First-principles data

Crystal, Space group, Method, Density [g/cm³], Cohesive energy [eV/atom], experimental value
tetragonal CaCeF6, "P42/m, #84", DFT (r2SCAN), 4.31, 5.49, CaCeF6 (hexagonal): density = 5 g/cm³ (experimental density)